First-principles data

compound  space group  theory  result
Ge2Rh5Sc2Zr  P4/mbm  r2SCAN meta-GGA  Sc 3d electron count per atom (filled states) 1.7; barycentre of the filled part of the Sc 3d band referenced to the Fermi energy -2.46 eV; Zr 4d electron count per atom (filled states) 2.8; barycentre of the filled part of the Zr 4d band referenced to the Fermi energy -2.73 eV; Rh 4d electron count per atom (filled states) 8.4; barycentre of the filled part of the Rh 4d band referenced to the Fermi energy -2.93 eV
NiVF6  P-1  r²SCAN+U  Ni 3d electron count per atom (filled states) 8.1; occupied Ni 3d band centre relative to the VBM -2.78 eV; V 3d electron count per atom (filled states) 2.7; occupied V 3d band centre relative to the VBM -4.04 eV; F 2p electron count per atom (filled states) 5.6; occupied F 2p band centre relative to the VBM -4.24 eV
Zr3VPt12  P4/mmm  r2SCAN meta-GGA  Zr 4d electron count per atom (filled states) 2.9; barycentre of the filled part of the Zr 4d band referenced to the Fermi energy -4.02 eV; V 3d electron count per atom (filled states) 3.7; barycentre of the filled part of the V 3d band referenced to the Fermi energy -2.14 eV; Pt 5d electron count per atom (filled states) 9.0; barycentre of the filled part of the Pt 5d band referenced to the Fermi energy -3.79 eV
GaO12P2STa  Cc  r2SCAN meta-GGA  P 3p electron count per atom (filled states) 1.0; occupied P 3p band centre relative to the VBM -5.16 eV; S 3p electron count per atom (filled states) 1.2; occupied S 3p band centre relative to the VBM -6.95 eV; O 2p electron count per atom (filled states) 4.9; occupied O 2p band centre relative to the VBM -3.15 eV
AsHHf  P-6m2  r2SCAN meta-GGA  H 1s electron count per atom (filled states) 1.1; occupied H 1s band centre relative to the VBM -5.90 eV
Ga5Mg  Cm  r2SCAN meta-GGA  Ga 4s electron count per atom (filled states) 1.3; barycentre of the filled part of the Ga 4s band referenced to the Fermi energy -5.44 eV; Ga 4p electron count per atom (filled states) 2.0; barycentre of the filled part of the Ga 4p band referenced to the Fermi energy -4.05 eV
Mo2Nb6Ti  C2/m  r2SCAN meta-GGA  Ti 3d electron count per atom (filled states) 2.7; barycentre of the filled part of the Ti 3d band referenced to the Fermi energy -1.32 eV; Nb 4d electron count per atom (filled states) 4.2; barycentre of the filled part of the Nb 4d band referenced to the Fermi energy -1.81 eV; Mo 4d electron count per atom (filled states) 5.3; barycentre of the filled part of the Mo 4d band referenced to the Fermi energy -1.84 eV
As2AuBa  Cmcm  r²SCAN+rVV10  As 4p electron count per atom (filled states) 4.0; barycentre of the filled part of the As 4p band referenced to the Fermi energy -3.13 eV
brannerite-type manganese(II) metavanadate  -  r²SCAN+U  Mn 3d electron count per atom (filled states) 5.1; occupied Mn 3d band centre relative to the VBM -2.89 eV; V 3d electron count per atom (filled states) 2.9; occupied V 3d band centre relative to the VBM -4.76 eV; O 2p electron count per atom (filled states) 4.8; occupied O 2p band centre relative to the VBM -3.92 eV
GaPd3Sc2  P-3m1  r2SCAN meta-GGA  Ga 4p electron count per atom (filled states) 2.5; barycentre of the filled part of the Ga 4p band referenced to the Fermi energy -3.08 eV
Sr4Mn3O10  Cmce  r²SCAN+U  Mn 3d electron count per atom (filled states) 4.8; occupied Mn 3d band centre relative to the VBM -3.70 eV; O 2p electron count per atom (filled states) 5.1; occupied O 2p band centre relative to the VBM -2.21 eV
Pa3UN7  Cmcm  r2SCAN meta-GGA  U 5f electron count per atom (filled states) 2.7; occupied U 5f band centre relative to the VBM -1.58 eV; N 2p electron count per atom (filled states) 3.7; occupied N 2p band centre relative to the VBM -2.27 eV